First-principles data

Task: estimate the RPBE-D3//r2SCAN+rVV10 result for AlMe2Cl adsorbed on amorphous SiO2 with 4.1 F per nm² (coverage 0.69 per nm², intact) (remark: not checked against measurements; one small patch, and a learned potential made the glass; counts from the monomer, though the vapour can be largely dimers; the surface is metastable, as it has a lower form; at best metastable, as a reacted form is lower in r2SCAN+rVV10).
Answer: adsorption energy (negative if bound) -0.48 eV

Task: estimate the rev-vdW-DF2 result for TaBr5 adsorbed on bare Cu(111) (coverage 1.14 per nm², intact) (remark: the same calculation in r2SCAN+rVV10 missed its lab check).
Answer: adsorption energy (negative if bound) -1.78 eV

Task: estimate the ωB97M-V//r2SCAN+rVV10 result for MeCHO adsorbed on Si0.5Ge0.5(100)-(2×1), with one H on each dimer atom (coverage 0.82 per nm², intact) (remark: not checked against measurements; one random arrangement of the alloy; at best metastable, as a reacted form is lower in r2SCAN+rVV10).
Answer: adsorption energy (negative if bound) -0.38 eV

Task: estimate the rev-vdW-DF2 result for Hf(OEt)4 adsorbed on W(110), with half a layer of O in threefold hollows (2×1) (coverage 0.59 per nm², intact) (remark: not checked against measurements; counts from the monomer, though the vapour can be largely dimers).
Answer: adsorption energy (negative if bound) -2.40 eV

Q: What does r2SCAN+rVV10//rev-vdW-DF2 give for SiBr3Cl(ads) on the mixed Mo–Si termination of tetragonal MoSi2(110) (remark: the same calculation in rev-vdW-DF2 missed its lab check)?
A: The adsorption energy E_ads (negative = bound) is -2.31 eV and the ΔE_form (ref. HCl(g), SiH4(g), HBr(g), H2(g)) is -5.48 eV.

Task: estimate the RPBE-D3//r2SCAN+rVV10 result for acetylacetone (enol) adsorbed on bare rutile TiO2(110) (coverage 0.87 per nm², intact) (remark: depends on the slab's thickness; at best metastable, as a reacted form is lower in r2SCAN+rVV10).
Answer: adsorption energy (negative if bound) -1.26 eV

Task: estimate the vdW-DF2 result for Si(nPr)(OMe)3 adsorbed on bare Mo(110) (coverage 0.65 per nm², intact) (remark: the same calculation in r2SCAN+rVV10 missed its lab check; at best metastable, as a reacted form is lower in r2SCAN+rVV10).
Answer: adsorption energy (negative if bound) -1.03 eV

Task: estimate the rev-vdW-DF2 result for CH3 coadsorbed with EtCp on Ru(0001) (EtCp preadsorbed at 1.3 nm⁻²) (1.59 nm² cell) (remark: this method missed its lab check on clean surfaces).
Answer: adsorption energy E_ads (negative = bound) -2.33 eV

Task: estimate the CCSD(T)-corrected RPA+rSE//r2SCAN+rVV10 result for HfCl4 at the β-Si3N4(0001) surface, 6.0 Si–H bonds and 6.0 NH per nm² (coverage 0.67 per nm², intact) (remark: not checked against measurements).
Answer: adsorption energy (negative if bound) -0.62 eV

Q: What does r2SCAN+rVV10 give for the O adatom on hydroxylated monoclinic ZrO2(001) with 7.5 bridging OH per nm² (coverage 0.93 per nm²) (remark: not checked against measurements; a bond of the surface opens)?
A: The adsorption energy (negative if bound) is -2.31 eV and the adsorption energy referenced to half a gas-phase O2 molecule is 0.52 eV.

Q: What does rev-vdW-DF2//r2SCAN+rVV10 give for ZnEt2 adsorbed on fluorinated monoclinic HfO2(-111), with 18.3 F per nm² (coverage 0.76 per nm², intact) (remark: not checked against measurements; the surface is metastable, as it has a lower form; a bond of the surface opens)?
A: The adsorption energy (negative if bound) is -0.43 eV.

Q: What does RPBE-D3//r2SCAN+rVV10 give for HCN adsorbed on the hydroxylated α-Al2O3 (0001) surface (15.3 bridging OH nm⁻²) (coverage 0.73 per nm², intact) (remark: not checked against measurements)?
A: The adsorption energy (negative if bound) is -0.45 eV.

Task: estimate the vdW-DF2 result for AlCl3 on the bare rhodium (111) surface (coverage 1.01 per nm², intact) (remark: the same calculation in r2SCAN+rVV10 missed its lab check; counts from the monomer, though the vapour can be largely dimers; at best metastable, as a reacted form is lower in r2SCAN+rVV10).
Answer: adsorption energy (negative if bound) -1.39 eV

Task: estimate the rev-vdW-DF2 result for atomic I adsorbed on N/Ti-terminated TiN(100) (remark: this method missed its lab check).
Answer: adsorption energy E_ads (negative = bound) -2.98 eV and formation energy referenced to gas-phase HI and H2 -1.85 eV

Q: What does RPA+rSE@PBEsol//r2SCAN+rVV10 give for HF adsorbate on a fluorinated wurtzite-type ZnO(10-10) slab, 11.9 F atoms/nm² (coverage 0.75 per nm², intact) (remark: not checked against measurements; the surface is metastable, as it has a lower form; at best metastable, as a reacted form is lower in r2SCAN+rVV10)?
A: The adsorption energy (negative if bound) is -0.52 eV.

Task: estimate the r2SCAN+rVV10//rev-vdW-DF2 result for SiFI3 adsorbed on Si-terminated NiSi2(111) (remark: the same calculation in rev-vdW-DF2 missed its lab check).
Answer: adsorption energy E_ads (negative = bound) -0.67 eV and ΔE_form (ref. HF(g), SiH4(g), HI(g), H2(g)) -4.00 eV

Q: What does ωB97M-V//r2SCAN+rVV10 give for atomic Cl adsorbed on GaAs(100)-(2×2), ending in As-S pairs (coverage 0.78 per nm²) (remark: not checked against measurements)?
A: The adsorption energy (negative if bound) is -1.96 eV and the adsorption energy referenced to half a gas-phase Cl2 molecule is -0.71 eV.

Task: estimate the RPBE//rev-vdW-DF2 result for CH3CN adsorbed on Co/Si-terminated CoSi(100) (remark: the same calculation in rev-vdW-DF2 missed its lab check).
Answer: adsorption energy E_ads (negative = bound) -0.58 eV and formation energy E_f with respect to gaseous CH4, NH3 and H2 2.91 eV

Task: estimate the r2SCAN+rVV10//rev-vdW-DF2 result for AlHF2 on the mixed aluminum/nickel-terminated NiAl (110) surface (remark: the same calculation in rev-vdW-DF2 missed its lab check).
Answer: adsorption energy E_ads (negative = bound) -2.33 eV and formation energy E_f with respect to solid aluminum and gaseous HF and H2 -4.50 eV

Task: estimate the optB88-vdW//rev-vdW-DF2 result for cyclo[C(CH3)CH2CH2CH2CH] adsorbed on Si-terminated PtSi(011) (axes b < a < c) (remark: the same calculation in rev-vdW-DF2 missed its lab check).
Answer: adsorption energy E_ads (negative = bound) -1.81 eV and formation energy referenced to gas-phase CH4 and H2 3.43 eV

Task: estimate the r2SCAN+rVV10 result for H2S adsorbed on Si(110), with one H on each top Si atom (coverage 0.80 per nm², intact) (remark: not checked against measurements).
Answer: adsorption energy (negative if bound) -0.15 eV

Task: estimate the ωB97M-V//r2SCAN+rVV10 result for WF6 on clean amorphous InGaZnO4 (coverage 0.86 per nm², intact) (remark: not checked against measurements; partly dissociated, with a bond stretched by over 18%; one small patch, and a learned potential made the glass; a bond of the surface opens).
Answer: adsorption energy (negative if bound) -2.58 eV

Task: estimate the vdW-DF2 result for HfCl4 on the bare gold (111) surface (coverage 0.86 per nm², intact) (remark: the same calculation in r2SCAN+rVV10 missed its lab check; the real surface's reconstruction is left out).
Answer: adsorption energy (negative if bound) -0.43 eV

Task: estimate the rev-vdW-DF2 result for HCN adsorbed on Mo/N-terminated β-Mo2N(001) (remark: this method missed its lab check).
Answer: adsorption energy E_ads (negative = bound) -2.39 eV and formation energy E_f with respect to gaseous CH4, NH3 and H2 0.82 eV